Simulation summary

We ran DFT (r2SCAN) on an O atom (bonded to 1 Ga and 3 Zn; 3.37 Å from the defect) at an O vacancy holding two H (charge +2; as one H on metal and a hydroxyl; the missing O was bonded to 1 In, 1 Ga and 2 Zn; nearest metals In at 1.8 Å, Zn at 2.0 Å, Zn at 2.2 Å, Ga at 2.4 Å and Zn at 3.6 Å) in a-InGaZnO (In:Ga:Zn = 2:1:1) (remark: not checked against measurements; a learned potential made the glass; without the cell's charged background, about 0.2 eV higher per unit of positive charge; with the core hole its sign may differ) and found that its initial-state chemical shift of the O 1s binding energy from its mean in the defect-free film is 0.51 eV and its change in the atom's initial-state O 1s binding energy on introducing the defect is -0.02 eV. We ran DFT (r2SCAN) on an O atom (neighbours Ga at 1.96 Å (which has 4 O), Ga at 1.97 Å (5 O), In at 2.43 Å (6 O), In at 2.44 Å (7 O); 2.55 Å from the defect) at interstitial H (charge -1; as H on metal; nearest metals Ga at 1.7 Å, In at 1.9 Å, In at 3.0 Å, Ga at 3.0 Å and In at 3.2 Å) in a-InGaZnO (In:Ga:Zn = 2:1:2) (remark: not checked against measurements; a learned potential made the glass; usually not the lowest form at this charge; without the cell's charged background, about 0.2 eV higher per unit of positive charge; with the core hole its sign may differ) and found that its initial-state chemical shift of the O 1s binding energy from its mean in the defect-free film is -0.55 eV and its change in the atom's initial-state O 1s binding energy on introducing the defect is -0.31 eV. When an O atom (bonded to 1 In and 2 Ga; 2.63 Å from the defect) at interstitial H (charge -1; as a hydroxyl; nearest metals Ga at 2.4 Å, Ga at 2.5 Å, Ga at 2.9 Å, In at 3.1 Å and Ga at 3.3 Å) in a-InGaZnO (In:Ga:Zn = 1:4:1) is calculated with DFT (r2SCAN) (remark: not checked against measurements; a learned potential made the glass; metals trap two of the electrons, and in HSE06 such forms are almost never as stable as charge +1; without the cell's charged background, about 0.2 eV higher per unit of positive charge; with the core hole its sign may differ), the initial-state chemical shift of the O 1s binding energy from its mean in the defect-free film is -0.32 eV and the change in the atom's initial-state O 1s binding energy on introducing the defect is -0.32 eV. When an O atom (neighbours In at 2.10 Å (which has 5 O), In at 2.22 Å (6 O), In at 2.24 Å (5 O), In at 2.39 Å (6 O)) in amorphous InGaZnO4 (defect-free, quenched sample 2) is calculated with DFT (r2SCAN) (remark: not checked against measurements; a learned potential made the glass), the initial-state chemical shift of the O 1s binding energy from its mean in the defect-free film is 0.42 eV. When an O atom (bonded to 1 In, 1 Ga and 1 Zn; 3.29 Å from the defect) at an O vacancy (charge +2; the missing O was bonded to 1 In and 2 Zn; nearest metals In at 2.3 Å, Zn at 2.6 Å, Zn at 2.9 Å, Zn at 2.9 Å and Zn at 3.1 Å) in amorphous In-Ga-Zn oxide (In:Ga:Zn = 1:3:6) is calculated with DFT (r2SCAN) (remark: not checked against measurements; a learned potential made the glass; without the cell's charged background, about 0.2 eV higher per unit of positive charge; with the core hole its sign may differ), the initial-state chemical shift of the O 1s binding energy from its mean in the defect-free film is 0.24 eV and the change in the atom's initial-state O 1s binding energy on introducing the defect is 0.33 eV. When an O atom (bonded to 3 Ga; 3.08 Å from the defect) (the 3rd highest in shift of 3 such) at an O vacancy (charge 0; the missing O was bonded to 3 Ga; nearest metals Ga at 1.3 Å, Ga at 1.8 Å, Ga at 1.9 Å, Ga at 3.2 Å and Ga at 3.4 Å) in Ga₂O₃ in the amorphous state is calculated with DFT (r2SCAN) (remark: not checked against measurements; a learned potential made the glass; includes a lasting rearrangement of the glass; with the core hole its sign may differ), the initial-state chemical shift of the O 1s binding energy from its mean in the defect-free film is -0.28 eV and the change in the atom's initial-state O 1s binding energy on introducing the defect is 0.01 eV. When an O atom (bonded to 4 In; 2.89 Å from the defect) at an O vacancy holding one H (charge +1; as H on metal; the missing O was bonded to 3 In; nearest metals In at 1.9 Å, In at 2.3 Å, In at 2.4 Å, In at 3.4 Å and In at 4.0 Å) in In₂O₃ in the amorphous state is calculated with DFT (r2SCAN) (remark: not checked against measurements; a learned potential made the glass; without the cell's charged background, about 0.2 eV higher per unit of positive charge; with the core hole its sign may differ), the initial-state chemical shift of the O 1s binding energy from its mean in the defect-free film is 0.32 eV and the change in the atom's initial-state O 1s binding energy on introducing the defect is 0.35 eV. When an O atom (bonded to 2 In and 2 Zn; 3.58 Å from the defect) at an O vacancy holding one H (charge -1; as H on metal; the missing O was bonded to 1 In and 2 Zn; nearest metals Zn at 1.8 Å, Zn at 2.0 Å, In at 2.2 Å, In at 3.2 Å and Zn at 3.3 Å) in amorphous In-Zn mixed oxide with a molar In-to-Zn ratio of 1:2 is calculated with DFT (r2SCAN) (remark: not checked against measurements; a learned potential made the glass; it may ionize in a larger cell; metals trap two of the electrons, and in HSE06 such forms are almost never as stable as charge +1; without the cell's charged background, about 0.2 eV higher per unit of positive charge; with the core hole its sign may differ), the initial-state chemical shift of the O 1s binding energy from its mean in the defect-free film is -0.14 eV and the change in the atom's initial-state O 1s binding energy on introducing the defect is -0.45 eV.